Calculated properties

| formula | system | functional | remark | result |
|---|---|---|---|---|
| the reaction RuO3(OH)* → RuO3* + OH* on Ru(0001) | - | rev-vdW-DF2 | this method puts whole depositions too far uphill | ΔE of reaction with adsorbates at infinite separation -0.39 eV |
| (001)-oriented TiO2/GeO2 superlattice in the rutile structure | P-421m phase, 2/2 cation-layer periodicity, no external stress | r2SCAN+rVV10 | not checked against measurements | fraction of O character at the top of the valence band 0.99; Ti-projected weight of the conduction band edge 0.85; Ge-projected weight of the conduction band edge 0.09; O-projected weight of the conduction band edge 0.05 |
| neutral Si–N hydrolysis of Si(OH)2F-NHSiH3 (Si3N4 cluster model) in water | model with 3 extra explicit waters, reacting associatively in pure water | PBE0-D3(BJ)/SMD//B3LYP-D4 | this method missed its lab check; the change with temperature is unreliable; ωB97M-V's Si-N barriers are far below those from measured etch rates | log10 of the pseudo-first-order Eyring rate constant per bond in s⁻¹ at 80 °C in pure water 3.7; log10 of the pseudo-first-order Eyring rate constant per bond in s⁻¹ at 160 °C in pure water 3.5 |
| dissociation of gaseous CF3OCHF2 into CHF2O and CF3 | parent molecule: difluoromethyl trifluoromethyl ether | CCSD(T)//ωB97X-D3(BJ) | not checked against measurements | bond strength (BDE, 0 K) 4.51 eV |
| a single Ir adatom on Mo(110) under 3% of biaxial tension | - | transition-state theory on PBEsol with r2SCAN+rVV10's prefactor | not checked against measurements | k_hop per path along the easiest direction (T = 25 °C) 0.065 s⁻¹; k_hop per path along the easiest direction (T = 100 °C) 30 s⁻¹; k_hop per path along the easiest direction (T = 250 °C) 32000 s⁻¹; k_hop per path along the easiest direction (T = 400 °C) 1.5e+06 s⁻¹ |
| bilayer of WSSe (Se-W-S from the bottom) on MoSSe (S-Mo-Se from the bottom) midway between AbA BaB and AbA CbC stacking | site letters run upward, cations lowercase and anions uppercase, layers constrained to equal in-plane lattice constants | r2SCAN+rVV10 | not checked against measurements | ΔE_tot w.r.t. AbA BaB stacking 23.60 meV per unit cell; interlayer spacing d (between the facing atomic planes) 3.443 Å; change in electrostatic potential from the bottom vacuum to the top vacuum 51.6 mV |
| H interstitial in amorphous In-Ga-Zn-O (In:Ga:Zn = 2:1:1) | - | HSE06 | a learned potential made the glass; not checked against measurements; the RPA puts such levels lower in energy; some of its traps are shallow in r2SCAN, and may ionise in a larger cell | std. dev. over samples of the +1/-1 transition energy level, most stable site for each charge 0.18 eV |
| silanol-terminated SiO2 (α-cristobalite, (101) face) with 4.9 single ≡Si–OH sites per nm² | surface O atom (bonded to Si; accepting an H bond from N, accepting 2 H bonds from O; 0.1 Å below the adsorbate-free surface's top heavy atom) beside reacted HNEtMe (turned into C3H10N (with H from the slab, with no bond to the surface)), adsorbed at a surface density of 0.61 × 10¹⁴ per cm² | r2SCAN on r2SCAN+rVV10 geometries | other products may be lower | ground-state QTAIM charge of O -1.53 e; final-state partial charge on O from Bader analysis, including the charge of the core hole -0.85 e |
| adsorbed CH3CHO on Ir(111) | - | detailed balance with unit sticking on r2SCAN+rVV10//rev-vdW-DF2 | the same calculation in rev-vdW-DF2 missed its lab check on binding energies | log10 k_des(200 °C) in s⁻¹ 6.3; log10 k_des(300 °C) in s⁻¹ 8.3; log10 k_des(400 °C) in s⁻¹ 9.7 |
| (0001) face of 4H-SiC terminated by hydrogen | neutral Ga atom on Si's site, 0.98 nm² supercell | r2SCAN+rVV10 | a state is metallic, and so sensitive to the k-mesh; charges from the smooth valence density | Bader charge of the Ga atom (in the third atomic layer) 1.26 e; Bader charge of the Ga atom (in the fifth atomic layer) 1.25 e |
| gas-phase reaction HfCp2Cl2 + NH3 → HfCpCl2(NH2) + CpH | - | r2SCAN-D4//PBE0-D3(BJ) | not checked against measurements | enthalpy change of the reaction at 298 K 56.5 kJ/mol |
| an extra Zn atom in organosilicate glass (SiCOH) with one methyl group to each Si | charge 0, mean over cells | r²SCAN | the glass is a bond-switching model | q_Bader(Zn) at the starting point of migration 0.33 e; total spin magnetic moment at the initial NEB endpoint 0 μ_B; closest-atom distance from Zn at the starting site for migration 2.42 Å; glass strain energy at the initial minimum of the migration path 1.65 eV |
| bare W(110) surface | reaction Mo(PhEt)2 → C16H19Mo* + H* (by C-H scission; Mo(PhEt)2 = bis(ethylbenzene)molybdenum), 1.13 nm² surface unit cell, gas-phase pressure of 10 Pa | transition-state theory on optB88-vdW//r2SCAN+rVV10 | r2SCAN+rVV10 missed its lab check on sticking probabilities; a lower, reacted state exists; crowded by its periodic images | log10 k_r (reverse reaction, k_r in s⁻¹) at 250 °C 4.8 |
| 4H-SiC (P63mc) doped with aluminum to 1.3×10²¹ cm⁻³ (2.78% of the silicon sites) | neutral impurity under periodic boundary conditions, hexagonal-layer site surrounded by 4 C, site-symmetry group 3m, cell held at the undoped r2SCAN lattice, without spin-orbit coupling | HSE06 on r2SCAN geometries | not checked against measurements; another form is close in energy, and other methods may prefer it | penetration of the Fermi level into the valence band 0.194 eV; E_C − E_F 3.214 eV |
| cleavage of the Y–O bond by aqueous HF2⁻ in the YCl2(H2O)-OY(OH)2(H2O) cluster model of Y2O3 | 3 additional explicit H₂O, etchant at 1 mol L⁻¹, path starting with binding of the new group at the metal center | LC-ωPBE-D3(BJ)/SMD//B3LYP-D4 | this method missed its lab check; the metal has fewer neighbors than in many solids, so may react far more easily than its film; the metal may hold too few waters; ωB97M-V's barriers on metals are below measured ones; forms with a further bridge, which can be much lower, were left out | Gibbs free energy barrier at 25 °C (largest rise from the reactants or any preceding minimum) 48.1 kJ/mol; log10(k_Eyring/s⁻¹) per bond at 25 °C with 1 mol/L etchant 4.4 |
| P–Pd pair (neutral atoms, isolated) | positive sign corresponds to δ+ on Pd, lowest electronic state obtained | scalar-relativistic r2SCAN | - | dipole moment μ at an interatomic distance of 0.25 Å -0.80 D; dipole moment μ at an interatomic distance of 0.3 Å -1.63 D; dipole moment μ at an interatomic distance of 0.35 Å -1.62 D; dipole moment μ at an interatomic distance of 0.4 Å -1.72 D; dipole moment μ at an interatomic distance of 0.45 Å 0.19 D; dipole moment μ at an interatomic distance of 0.5 Å 0.86 D |
| L10 TiAl(111) under a thin melt-quenched TiN layer | overlayer of 43 atoms/nm², configurational average (n = 2), 111 Å² surface supercell | PBEsol + Boltzmann transport | the same calculation in r2SCAN missed its lab check on pure metals; a learned potential made the layer; so thin a layer can crystallize, which makes the result depend on the cell; a lower electronic state was found but not used | degree of diffuse electron scattering, 1 - p (0 when purely specular) 0.867; one surface's contribution to (ρ − ρ_0)d in a thick film, averaged over all current directions 15.40 μΩ cm nm; dρ/d(1/t) per surface in the thick-film limit, J ∥ [1-10] 12.10 μΩ cm nm; dρ/d(1/t) per surface in the thick-film limit, J ∥ [11-2] 18.70 μΩ cm nm |
| C adlayer on the Ni(111) surface | surface cell area 0.85 nm² | optB88-vdW//rev-vdW-DF2 | not checked against measurements; the surface itself rearranges | average formation energy per adsorbate with respect to CH4 and H2 gases, 9.4 adsorbates/nm² 1.65 eV |
| Ti(CH3C(CH2)CH3)Cl3* → TiCl3* + CH3C(CH2)CH3* on the Al-terminated Al3Ti(110) surface | - | r2SCAN+rVV10//rev-vdW-DF2 | the same calculation in rev-vdW-DF2 missed its lab check; may include the slab's own magnetism; the barrier may be far too high, as the path may not begin at the reactant's lowest pose | energy barrier for the surface reaction from the adsorbed initial state 0.45 eV |
| halite-structured GaN with a cation-site Zn occupancy of 2.08% and an anion-site O occupancy of 2.08% | unstressed, disorder represented by a single Ga47ZnN47O quasirandom cell | LDA | not checked against measurements | a lattice parameter 4.185 Å |
| zinc-blende GeSi | Ta replacing Ge (TaGe), modeled as ordered, net defect charge -1 e, N↑ − N↓ = 2 | PBEsol (partly with r2SCAN force constants) + T-matrix | not checked against measurements; leaves out scattering by the defect's spin or reorientation; from a small supercell, whose images affect the defect strongly; the real, disordered material conducts heat much less well | resonance frequency for phonon scattering 1.8 THz |
| Fe–W pair (neutral atoms, isolated) | lowest potential curve found, separated-atom asymptote set to zero | scalar-relativistic LDA | not checked against measurements; lacks spin-orbit coupling, which matters here | interaction potential at an internuclear distance of 1.6 Å -2.250 eV; interaction potential at an internuclear distance of 1.8 Å -4.516 eV; interaction potential at an internuclear distance of 2 Å -4.439 eV |
| gas-phase ion-pair formation e⁻ + iPrOH → (CH3)2COH⁺ + H⁻ + e⁻ | parent molecule: isopropanol | B2GP-PLYP-D3(BJ)//ωB97X-D3(BJ) | not checked against measurements | thermodynamic threshold (T = 0 K) 9.48 eV |
| Ga2O3 in the amorphous state | Ga atom (bonded to 6 O; to 5 O without the defect; 3.77 Å from the defect) at an O vacancy holding one H (charge +1; as H on metal; the missing O was bonded to 3 Ga; nearest metals Ga at 1.9 Å, Ga at 2.2 Å, Ga at 2.3 Å, Ga at 3.3 Å and Ga at 3.7 Å) | HSE06 on r2SCAN geometries | such values missed their lab check; a learned potential made the glass | ⁷¹Ga C_Q 28.9 MHz |